Q: What does rev-vdW-DF2 give for Bi3Sb in R3m, rhombohedral?
A: The net magnetization is 0.0 μB per atom.

Q: What does r²SCAN+U give for VRhO4 in Cm, monoclinic (spin polarisation off)?
A: The calculated minimum direct band gap is 0.58 eV.

Task: estimate the r2SCAN meta-GGA result for AlHF2 in Cc, monoclinic.
Answer: formation energy per atom -2.6 eV/atom

Q: What does r2SCAN meta-GGA give for VBO4 in C2221, orthorhombic?
A: The net magnetization is 0.0 μB per atom.

Q: What does HSE06 hybrid DFT give for ZnCdK2P2 in Pmm2, orthorhombic?
A: The calculated Eg is 1.2 eV.

Q: What does r2SCAN meta-GGA give for SiC (010) in Pbca, orthorhombic?
A: The E_surf is 2.7 J/m2.
Experiment gives SiC (phase not stated) a mean surface energy of 2.8 J/m² (ceramic).

Q: What does Boltzmann equation in the hybrid HSE06 give for AlBe2CuTe4 in I-4, tetragonal (temperature: 300)?
A: The average lattice thermal conductivity at 300 K (HSE06) is 17.8 W/m·K, the LTC in the most thermally resistive direction at 300 K from the phonon Boltzmann equation at the HSE06 level is 17.13 W/m·K, the max-to-min anisotropy ratio of the phonon thermal conductivity at 300 K from HSE06 BTE calculations is 1.06, the HSE06-BTE average phonon linewidth normalized by frequency at 300 K is 0.71 % and the relative coherence contribution to the lattice thermal conductivity at 300 K (BTE, HSE06) is 0.31 %.

Task: estimate the HSEsol result for ZnCd3Se4 in P-43m, cubic.
Answer: cell volume per atom 26 A^3/atom

Q: What does r2SCAN meta-GGA give for Ta3SrO8 in Cmmm, orthorhombic?
A: The net magnetization is 0.0 μB per atom.

Task: estimate the DFT (PBEsol) result for BiSn2In4 in I4/mmm, tetragonal.
Answer: formation energy per atom 0.0 eV/atom

Task: estimate the r2SCAN meta-GGA result for PtSiS in Pca21, orthorhombic (temperature: 300).
Answer: r2SCAN BTE lattice thermal conductivity along c at 300 K 41.72 W/m·K and lattice thermal conductivity enhancement on isotopic purification at 300 K (r2SCAN) 2.8 %

Task: estimate the r2SCAN meta-GGA result for HfGe2 (101) in Fddd, orthorhombic.
Answer: E_surf 1.5 J/m2

Task: estimate the HSE06 hybrid DFT result for Sc2S3 in C2/m, monoclinic.
Answer: cell volume per atom 22 A^3/atom

Q: What does r2SCAN meta-GGA give for half-Heusler BiCoHf?
A: The cell volume per atom is 19 A^3/atom.

Task: estimate the r2SCAN meta-GGA result for LaGeAsO6 in P312.
Answer: elastic shear modulus 71 GPa and tensile modulus 187 GPa

Q: What does the bands' velocities (r²SCAN, with PBEsol's spin-orbit correction) give for Ta3WN4 in P-6m2 (spin-orbit: if heavy)?
A: The plasma frequency ωp (r²SCAN, with any spin-orbit correction) is 4.20 eV.

Q: What does r²SCAN+rVV10 give for HgCdAs2P2 in C2221?
A: The cell volume per atom is 23 A^3/atom.

Task: estimate the r2SCAN meta-GGA result for wurtzite MnN.
Answer: formation energy per atom -0.4 eV/atom

Q: What does r²SCAN, of the electrons alone, at long wavelengths give for BiTlTe2 in R-3m, rhombohedral?
A: The birefringence is 0.275 and the index of refraction (n) is 4.823.

Q: What does r2SCAN meta-GGA give for Zr4C3Cl2 in P-3m1, trigonal?
A: The formation energy per atom is -1.4 eV/atom.

Task: estimate the r2SCAN meta-GGA result for Be4ZnS5 in I-4, tetragonal.
Answer: mass density 2.83 g/cm3, E_compound − E_competing phases 13 meV/atom and atomization energy per atom 4.31 eV/atom

Q: What does HSE06 hybrid DFT give for ZnCu5Ge6O18 in P2/m, monoclinic?
A: The calculated Eg is 3.5 eV.

Task: estimate the r²SCAN+rVV10 result for CdAg2GeTe4 in I-4, tetragonal.
Answer: net magnetization 0.0 μB per atom

Q: What does r²SCAN+rVV10 give for Cs2NaZrTeI5 in I4?
A: The elastic shear modulus is 7 GPa and the tensile modulus is 18 GPa.